Computed values

Calculations on neutral interstitial lithium in trigonal PbRuTeO6 (P312, trigonal) (27-atom cell) with BEEF-vdW yield a net spin magnetisation per cell of 5 Bohr magnetons and a maximum local spin moment of 1.241 Bohr magnetons.
With hybrid DFT (HSE06), we obtain for orthorhombic SrHOI (Pnma, orthorhombic) a computed band-gap energy of 4.80 eV.
With DFT (r2SCAN), we obtain for a neutral Ca vacancy in Ca4Au3Sb (I4/mmm) (32-atom cell) a DOS near E_F (about ±0.4 eV) of 0.367 states/eV per atom.
Calculations on cubic LaPdSi (P213, cubic) with DFT-PBEsol yield a Hill-averaged Poisson ratio of 0.398.
Calculations on a tetragonal ZrBi(100) slab (P4/nmm, tetragonal) (11.9 Å film) with DFT-PBEsol yield a surface energy σ of 1.32 J m-2.
With DFT (r2SCAN), we obtain for Sr substituting for Y (14-fold site) in Y5Pd4In (P4/mmm) (1 in 20) an a of 3.526 Å, a c lattice constant of 18.21 Å, an average of the 14 shortest interatomic distances from the doping site of 3.352 Å and a ΔV/V (per-atom volumes) of 0.749 %.
With DFT (r2SCAN), we obtain for Ag substituting for Pd (site 2 of 2) in BaPd3Ge (Imma) (1 in 18) a DOS near E_F (about ±0.4 eV) of 0.403 states/eV per atom.
With DFT-PBEsol, we obtain for tetragonal Ti4NbCo5 (P4/mmm, tetragonal) a spin polarization around the Fermi energy of 20.34 % and a maximum local spin moment of 0.837 Bohr magnetons.
Calculations on an oxygen-on-phosphorus substitution (site 1 of 2) in orthorhombic MgPtP (Pmc21, orthorhombic) (1 in 8) with r2SCAN+SOC yield a DOS near E_F (about ±0.4 eV) of 0.268 states/eV per atom.
With hybrid DFT (HSE06), we obtain for a cubic MnRhCoZn(110) slab (F-43m, cubic) (4.1 Å film) a computed band-gap energy of 0.00 eV.
With DFT (r2SCAN), we obtain for PdAu2Sn2 (C2/c) an a of 9.056 Å, a unit cell dimension b of 6.732 Å and a c lattice constant of 6.990 Å.
Calculations on an orthorhombic CuInS2(110) slab (Pnma, orthorhombic) (9.2 Å film) with DFT-PBEsol yield an ionization potential (IP) of 5.60 eV. When CuInS2 (I-42d) is measured, the ionisation energy is 5.05 eV.